Relaxed structures from a DFT study of an SnS-type monolayer of SnTe; at -2% strain along the zigzag axis with the other axis held

They can include metastable forms, forms that only their symmetry keeps from distorting, and reference structures, such as a clean host or a free molecule. Many lattices were held, and may come from another functional.

A free-standing sheet (2 Sn and 2 Te atoms), relaxed in r2SCAN+rVV10:
4
Lattice="4.6051 0 0 0 4.4105 0 0 0 18" pbc="T T F"
Te 1.211 0 7.092
Sn 2.791 2.205 8.249
Sn 4.507 0 9.751
Te 1.482 2.205 10.908

A free-standing sheet (2 Sn and 2 Te atoms), relaxed in r2SCAN:
4
Lattice="4.6895 0 0 0 4.4149 0 0 0 18" pbc="T T F"
Te 1.253 0 7.096
Sn 2.828 2.207 8.271
Sn 4.604 0 9.729
Te 1.489 2.207 10.904

A free-standing sheet (2 Sn and 2 Te atoms), relaxed in PBEsol:
4
Lattice="4.4731 0 0 0 4.3837 0 0 0 18" pbc="T T F"
Te 1.108 0 7.107
Sn 2.746 2.192 8.175
Sn 4.343 0 9.825
Te 1.508 2.192 10.893

A free-standing sheet (2 Sn and 2 Te atoms), relaxed in LDA:
4
Lattice="4.4359 0 0 0 4.3473 0 0 0 18" pbc="T T F"
Te 1.091 0 7.128
Sn 2.736 2.174 8.168
Sn 4.294 0 9.832
Te 1.503 2.174 10.872
